DFT results

HSE06 predicts that neutral $\mathrm{Al_{Ti}}$ in TiCu$_2$Al [P2/m] (36 atoms per supercell, pure elements as reference) (remark: doubtful: it includes the strain energy of another functional's geometry) has a formation energy of -0.93 eV.
HSE06 predicts that neutral $\mathrm{P_{B}}$ (site 3 of 5) in B$_5$N$_3$P$_2$ [R3m] (40 atoms per supercell, pure elements as reference) (remark: doubtful: it includes the strain energy of another functional's geometry) has a formation energy of 5.97 eV.
r²SCAN gives a neutral Zn-on-Mg antisite (12-fold site) in SrMg8Zn4 [C2/m] (26-atom cell, from the pure elements) a formation energy of -0.08 eV.
PBEsol gives neutral $\mathrm{Mo_{W}}$ (site 3 of 3) in NbW$_6$Mo [P4/mmm] (32 atoms per supercell, pure elements as reference) a formation energy of -0.03 eV.
PBEsol gives neutral $\mathrm{Mn_{Sn}}$ (8-fold site) in Mn$_2$Pd$_7$Sn$_3$ [I4/mmm] (24 atoms per supercell, pure elements as reference) (remark: doubtful: it relaxed to a cell whose proportions differ from the given one's by over 8%) a formation energy of 1.38 eV.
r²SCAN gives neutral $\mathrm{Al_{Co}}$ in CoAl$_3$ [P6$_3$/mmc] (Al-rich limit, 32-atom supercell) a formation energy of 2.48 eV.
PET-OMat-S (machine-learned potential) gives neutral $\mathrm{V_{Al}}$ in Y$_2$Fe$_3$Al [P6$_3$/mmc] (36 atoms per supercell, pure elements as reference) a formation energy of 2.61 eV.
PBEsol predicts that a neutral Li interstitial in SnSi5 [Cmc21] (36-atom cell, Sn-rich) has a formation energy of -0.32 eV.
HSE06 predicts that a neutral Sn-on-Si antisite (site 4 of 5) in SnSi5C3Ge3 [Pmm2] (48-atom cell, from the pure elements) (remark: doubtful: it includes the strain energy of another functional's geometry) has a formation energy of 0.73 eV.
r2SCAN+D3(BJ) predicts that neutral $\mathrm{O_{i}}$ in lithium hydroxide [P4/nmm] (48 atoms per supercell, pure elements as reference) has a formation energy of 1.21 eV.
PBEsol predicts that neutral $\mathrm{V_{Sb}}$ in K$_2$AuSb [Cmcm] (32 atoms per supercell, pure elements as reference) (remark: doubtful) has a formation energy of 2.51 eV.
PET-MAD-S 1.6 (machine-learned potential) gives neutral $\mathrm{Si_{Rh}}$ in YRhPtSi$_2$ [I-4m2] (25 atoms per supercell, pure elements as reference) a formation energy of 2.14 eV.